First-principles data

Calculations on 2D α-In2Se3-like AlGaSSe2 with the bottom-to-top atomic sequence Se-Al-S-Ga-Se (reversed form (fourfold metal above) on the polar form's lattice, polar form being the one with its fourfold metal below) with PBEsol with spin-orbit coupling (remark: not checked against measurements) yield a theoretical Eg of 1.1 eV.

Calculations on CdI2-type ZnBr2 on SnSe2 in antiparallel AbC AcB stacking (site order bottom to top, uppercase = anion, coherently strained layers) with HSE06 on r2SCAN+rVV10 geometries (remark: not checked against measurements) yield a theoretical Eg of 1.4 eV.

Calculations on Ho-doped antipolar orthorhombic Pbca ZrO2 with 12.5% Ho on the cation sites and 3.12% charge-compensating O vacancies on the O sites (zero external stress, random alloy modelled by one Zr28Ho4O62 SQS) with GGA-PBEsol (remark: not checked against measurements; 4f levels left out) yield a theoretical Eg (counting any defect levels) of 3.6 eV.

With HSE06 on r2SCAN+rVV10 geometries, we obtain for wurtzite AlN with Mg on 16.7% of the cation sites and Hf on 16.7% of the cation sites ((0001) film at -2% biaxial strain, one quasi-random Al32Mg8Hf8N48 cell, uniform polarization reversal through the layered hexagonal structure) a theoretical Eg (at the transition state) of 2.0 eV.

Calculations on Sn-substituted Ruddlesden-Popper Sr5Ti4O13 (1 Sn on Ti sites per 2 f.u.) (sp. gr. C2, zero external stress) with r2SCAN+rVV10 (remark: not checked against measurements) yield a theoretical Eg of 2.2 eV.

Calculations on rutile TiO2 with 1 Ti replaced by Ga and 1 by P in a supercell of 16 formula units (stress-free P1 structure, lowest-energy arrangement identified) with HSE06 on r2SCAN+rVV10 geometries (remark: not checked against measurements; the rutile cell can't hold a distortion that may lower it) yield a theoretical Eg of 3.6 eV.

Calculations on the AbC AbC-stacked HfSSe/HfS2 heterobilayer with HfSSe on top, ordered Se-Hf-S from the bottom (site order bottom to top, uppercase = anion, coherently strained layers) with HSE06 on r2SCAN+rVV10 geometries (remark: not checked against measurements) yield a theoretical Eg of 1.4 eV.

Calculations on a bilayer of GaSe-type Ga2SeTe (Se-Ga-Ga-Te from the bottom) on ZrSe2 in AbC BccB stacking (site order bottom to top, uppercase = anion, coherently strained layers) with HSE06 on r2SCAN+rVV10 geometries (remark: not checked against measurements) yield a theoretical Eg of 0.7 eV.

With LDA, we obtain for cubic zinc-blende GaN with 8.33% of the cations substituted by Be and 8.33% by Si (zero external stress, random alloy modelled by one Ga40Be4Si4N48 SQS) (remark: the same calculation in HSE06 missed its lab check) a theoretical Eg (counting any defect levels) of 2.2 eV.

With HSE06 on r2SCAN+rVV10 geometries, we obtain for antipolar orthorhombic (Pbca) ZrO2 (clamped to the polar phase's (011) plane at +2% biaxial strain, in its own lowest orientation) (remark: not checked against measurements) a theoretical Eg of 5.4 eV.

Calculations on antipolar orthorhombic (Pbca) HfO2 with Ca on 3.12% of the cation sites and Mo on 3.12% of the cation sites (stress-free, one quasi-random Hf30CaMoO64 cell) with HSE06 on r2SCAN+rVV10 geometries (remark: not checked against measurements) yield a theoretical Eg (counting any defect levels) of 3.1 eV.

With HSE06 on r2SCAN+rVV10 geometries, we obtain for polar orthorhombic (Pca21) Hf0.5Zr0.5O2 with Ca on 3.12% of the cation sites and W on 3.12% of the cation sites (mechanically free, single SQS configuration Hf15Zr15CaWO64, uniform polarization flip, spacer layers turn polar and polar layers turn into spacers) a theoretical Eg (at the transition state) of 4.2 eV.

Calculations on polar orthorhombic (Pca21) ZrO2 with La on 3.12% of the cation sites and V on 3.12% of the cation sites (stress-free, one quasi-random Zr30LaVO64 cell) with r²SCAN (remark: not checked against measurements) yield a theoretical Eg (counting any defect levels) of 2.2 eV.

Calculations on Pca2₁ Hf0.5Zr0.5O2 with 3.12% Zn on cation sites, compensated by vacancies on 1.56% of O sites ((111)-oriented film at -2% epitaxial strain, biaxial, one Zr16Hf15ZnO63 special quasirandom structure, uniform switching through the t-phase) with HSE06 on r2SCAN+rVV10 geometries (remark: the tetragonal structure is distorted) yield a theoretical Eg (at the transition state) of 5.4 eV.

Calculations on Ca-doped antipolar orthorhombic Pbca HfO2 with 6.25% Ca on the cation sites and 3.12% charge-compensating O vacancies on the O sites (on a (001) polar-phase template at -2% epitaxial strain, in its own energetically favored orientation, one Hf30Ca2O62 quasirandom configuration) with LDA (remark: not checked against measurements) yield a theoretical Eg (counting any defect levels) of 3.7 eV.

With HSE06 on r2SCAN+rVV10 geometries, we obtain for (Ca, Hf) co-doped layered hexagonal AlN with 8.33% Ca and 8.33% Hf on the cation sites, layers held flat (epitaxially strained to the (0001) plane of the wurtzite phase at +1% biaxial strain, single Al40Ca4Hf4N48 SQS) (remark: this method missed its lab check) a theoretical Eg (counting any defect levels) of 2.9 eV.

With HSE06 on r2SCAN+rVV10 geometries, we obtain for polar o-HfO2 with 12.5% of the cations replaced by Ti (on a (111) polar-phase template at +2% epitaxial strain, in its own energetically favored orientation, one Hf28Ti4O64 quasirandom configuration) (remark: not checked against measurements) a theoretical Eg (counting any defect levels) of 4.6 eV.

Calculations on polar orthorhombic (Pca21) ZrO2 with Si on 3.12% of the cation sites and Sn on 3.12% of the cation sites (zero external stress, random alloy modelled by one Zr30SiSnO64 SQS) with LDA (remark: not checked against measurements) yield a theoretical Eg (counting any defect levels) of 3.6 eV.

With HSE06 on r2SCAN+rVV10 geometries, we obtain for a rutile TiO2/HfO2 (100) superlattice (alternating 7 and 1 cation layers, stress-free, space group P2/m) (remark: not checked against measurements; the rutile cell can't hold a distortion that may lower it) a theoretical Eg of 3.5 eV.

Calculations on Si-alloyed BaTiO3 perovskite with 1 Si on the Ti sublattice per 8 formula units (σij = 0, space group Cm) with HSE06 on r2SCAN+rVV10 geometries (remark: not checked against measurements; functionals give different forms of the perovskite cell) yield a theoretical Eg of 4.0 eV.